r2SCAN run on Hf₃Zr₂TiN₆ (No. 10) (remark: doubtful: it includes the strain energy of another functional's geometry) finished: energy of mixing from HfTiN2 and HfZrN2 in the P2/m structure = 15.85 meV/atom
PBE run on rutile VO2 (P42/mnm), (001) surface, 4.3 Å film finished: surface energy = 1.43 J/m²
SevenNet-0 (machine-learned potential) run on ZnGeNAs (No. 156), neutral Ge vacancy defect, pure-element reservoirs, 36-atom supercell finished: defect formation energy = 1.45 eV
revPBE run on CdZnSe2 (Pmc21), neutral Cd vacancy, 32-atom cell, from the pure elements (remark: doubtful: it includes the strain energy of another functional's geometry) finished: defect formation energy = 3.08 eV
PBE run on CdZrCSe (No. 156) finished: calculated band gap = 0.93 eV
HSE06@PBE run on ferroelectric lithium niobate(11-20) (No. 161), d_slab = 5.2 Å finished: calculated band gap = 5.44 eV [measured: bulk LiNbO3 (trigonal, R3c): band gap 4.0 eV]
PBEsol+D3(BJ)-ATM+SOC run on 3R-tungsten disulfide (No. 160), two-dimensional crystal, 1 layer thick finished: cleavage energy = 0.72 J/m²
PBE run on Co₉Cu(010) (No. 38), d_slab = 18.8 Å finished: surface energy = 2.55 J/m²